pristine Ru(0001), surface Ru atom (bonded to 9 Ru, and to O and C of the adsorbate; level with the adsorbate-free surface's top heavy atom; one of 2 alike) beside intact adsorbed RuCpEt(CO)2, coverage = 0.99/nm2
functional: r²SCAN ΔSCF on r²SCAN+rVV10 geometries
remark: its lab check passed, but had no case like this; at best metastable, as a reacted form is lower
core-level Ru 3d5/2 binding energy (from the Fermi level, calibrated to one measured line): 279.88 eV
core-level Ru 3d5/2 binding-energy shift (relative to the substrate's own line): -0.11 eV
initial-state part of the Ru 3d5/2 shift (relative to the substrate's own line): -0.08 eV
final-state (screening) part of the Ru 3d5/2 shift (relative to the substrate's own line): -0.03 eV